Calculated properties

According to DFT (r2SCAN), Y₂PtZn₃ intermetallic in Pmm2 has a density of states at the Fermi level of 0.55 per eV per atom.

According to DFT (r2SCAN), Ca4PtZn3 in Pmm2 has a density of states at the Fermi level of 0.66 per eV per atom.

At the DFT (r2SCAN) level, Ca2IrCu2 in C2/c shows a density of states at the Fermi level of 0.39 per eV per atom.

According to DFT (r2SCAN), SrPdIn₂ intermetallic in Cmcm has a density of states at the Fermi level of 0.40 per eV per atom.

At the DFT (r2SCAN) level, the cerium tungsten nitride Ce₂WN₄ in I4/mmm shows a density of states at the Fermi level of 0.54 per eV per atom.

According to DFT (r2SCAN), Sc₅IrPt₂In₂ intermetallic in P4/mbm has a density of states at the Fermi level of 0.63 per eV per atom.

At the DFT (r2SCAN) level, Sc₅MnCu₄ intermetallic in P4/mmm shows a density of states at the Fermi level of 0.62 per eV per atom.

At the DFT (r2SCAN) level, Sr₅Al₂Sn₅ intermetallic in C2/m shows a density of states at the Fermi level of 0.41 per eV per atom.

At the r2SCAN+rVV10 level, the rhodium zirconium telluride RhZr₂Te₄ in C2/m shows a density of states at the Fermi level of 0.59 per eV per atom.

At the DFT (r2SCAN) level, Sc₃Ru₄Sn intermetallic in R3̄m shows a density of states at the Fermi level of 0.64 per eV per atom.

According to DFT (r2SCAN), Ni₂IrAu intermetallic in P4/mmm has a density of states at the Fermi level of 0.92 per eV per atom.

According to DFT (r2SCAN), Y₃AuZn intermetallic in Cmcm has a density of states at the Fermi level of 0.66 per eV per atom.

At the DFT (r2SCAN) level, Y₆Al₇ intermetallic in R3̄m shows a density of states at the Fermi level of 0.61 per eV per atom.

According to DFT (r2SCAN), MgPd₂Al₂ intermetallic in P3̄m1 has a density of states at the Fermi level of 0.35 per eV per atom.

At the r2SCAN+rVV10 level, the mercury indium chloride HgInCl in I4/mmm shows a density of states at the Fermi level of 0.068 per eV per atom.

At the DFT (r2SCAN) level, TiNb₁₀ intermetallic in C2/m shows a density of states at the Fermi level of 1.44 per eV per atom.

At the DFT (r2SCAN) level, Ca2Pt3AgZn4 in P-4m2 shows a density of states at the Fermi level of 0.34 per eV per atom.

At the DFT (r2SCAN) level, the zirconium bismuth antimonide Zr₆Bi₂Sb in P6̄2m shows a density of states at the Fermi level of 0.88 per eV per atom.

According to r2SCAN+rVV10, MoBi2S in C2/m has a density of states at the Fermi level of 0.26 per eV per atom.

At the DFT (r2SCAN) level, V₂RhPd₂Pt intermetallic in Pmc2₁ shows a density of states at the Fermi level of 0.81 per eV per atom.

At the DFT (r2SCAN) level, Ba2RhGa3 in P63/mmc shows a density of states at the Fermi level of 0.61 per eV per atom.

At the DFT (r2SCAN) level, Mo2NiPt8 in C2/m shows a density of states at the Fermi level of 0.89 per eV per atom.

At the DFT (r2SCAN) level, Mn₃Ru₄Al intermetallic in Pmmm shows a density of states at the Fermi level of 0.57 per eV per atom.

At the DFT (r2SCAN) level, Mg₃Ru intermetallic in Pmmn shows a density of states at the Fermi level of 0.35 per eV per atom.

According to DFT (r2SCAN), SrCa₈Ag₆ intermetallic in R3̄ has a density of states at the Fermi level of 0.88 per eV per atom.

According to DFT (r2SCAN), the calcium platinum silicide CaPtSi₂ in Cmcm has a density of states at the Fermi level of 0.37 per eV per atom.

According to DFT (r2SCAN), ordered Hf₀.₇₅Zr₀.₂₅N in P6₃/mmc has a density of states at the Fermi level of 0.21 per eV per atom.

According to DFT (r2SCAN), Ca3HfZr2As6 in C2/m has a density of states at the Fermi level of 0.12 per eV per atom.

According to DFT (r2SCAN), Ni₂Rh intermetallic in Immm has a density of states at the Fermi level of 0.75 per eV per atom.

According to DFT (r2SCAN), Ti₆VRh₅ intermetallic in Immm has a density of states at the Fermi level of 0.65 per eV per atom.

According to DFT (r2SCAN), the actinium bismuth oxide Ac₆BiO₁₂ in R3̄ has a density of states at the Fermi level of 0.56 per eV per atom.

At the DFT (r2SCAN) level, Mg₅AgSn₄ intermetallic in P4/mmm shows a density of states at the Fermi level of 0.37 per eV per atom.